DFT results

## Hf2PdCu [P4/mmm]
PET-MAD-S 1.6 (machine-learned potential) results
remark: without LO-TO splitting
highest zone-center phonon frequency: 157 cm⁻¹

## Rh2Pt7 [P-31m, #162]
GGA-PBEsol results
remark: without LO-TO splitting
highest zone-center phonon frequency: 200 cm⁻¹